When B1 Ru6 Sc1 Ti1 in P4/nmm is calculated with LAK, the DOS within ~0.4 eV of E_F is 1.074 states/eV per atom.

We ran DFT (PBEsol) on Ni6 Pd2 Sb1 Sn3 in Pmm2 and found that its lattice constant a is 4.300 Å, its cell length b is 5.055 Å, its c-axis length is 8.739 Å, its density ρ is 9.117 g/cm3 and its average nearest-neighbour interatomic distance is 2.539 Å.

When In2 O4 Si1 Zn1 in C2/m ((001)-plane biaxial strain: +4.5%) is calculated with DFT (PBEsol), the theoretical energy gap is 0.0 eV.

When HfZr2NbTe8 in C2/m is calculated with rev-vdW-DF2, the atomic volume is 29 Å³/atom.